Formula  Functional  Spacing [Å]
Ni(111) on BiOCl(001) (matlockite structure)  r2SCAN+rVV10  2.36
rhombohedral perovskite-type LaAlO3(10−14) with an In(101) overlayer  r2SCAN+rVV10  2.28
Sr-terminated cubic perovskite-type SrMoO3(001) with a Ni(111) overlayer  r2SCAN+rVV10  2.88
rock salt-type NaF(001) with a Na(110) overlayer  r2SCAN+rVV10  2.67
fluorite-type CdF2(110) with an In(101) overlayer  r2SCAN+rVV10  2.39
Rh(001) on ZnF2(110) (rutile structure)  r2SCAN+rVV10  1.88
lithium niobate-type LiNbO3(11−20) with a Ru(0001) overlayer  r2SCAN+rVV10  1.47
wolframite-type InTaO4(−111) with a Pt(111) overlayer  r2SCAN+rVV10  1.83
FeSi-type CoSi(110) with a Pd(111) overlayer  r2SCAN+rVV10  1.44
zircon-type YPO4(100) with an Os(0001) overlayer  r2SCAN+rVV10  2.18
rutile-type ZnF2(110) with an Ir(001) overlayer  r2SCAN+rVV10  1.99
rock salt-type ScN(001) with an Ag(001) overlayer  r2SCAN+rVV10  2.54
BN(110) (zinc blende type) with a Cu(111) overlayer  r2SCAN+rVV10  1.93
lithiophosphate-type Li3PO4(010) with a Ru(0001) overlayer  r2SCAN+rVV10  2.38
Ni(111) on Nb2O5(110) (B-type pentoxide structure)  r2SCAN+rVV10  1.73
scheelite-type HfGeO4(001) with a Cu(111) overlayer  r2SCAN+rVV10  2.10
wolframite-type MgWO4(010) with a Pd(111) overlayer  r2SCAN+rVV10  2.19
scheelite-type BaWO4(001) with an Ir(001) overlayer  r2SCAN+rVV10  2.06
Ta(110) on NaF(001) (rock salt structure)  r2SCAN+rVV10  2.51
wurtzite-type AlN(11−20) with an Os(0001) overlayer  r2SCAN+rVV10  2.11
Si3N4(10−10) (β-silicon nitride type) with a Ru(0001) overlayer  r2SCAN+rVV10  1.93
TiO2(100) (rutile type) with a Ru(0001) overlayer  r2SCAN+rVV10  1.71
ZrO2(101) (tetragonal zirconia type) with a Pb(111) overlayer  r2SCAN+rVV10  2.83
Pd(001) on WB(110) (α-MoB structure)  r2SCAN+rVV10  1.78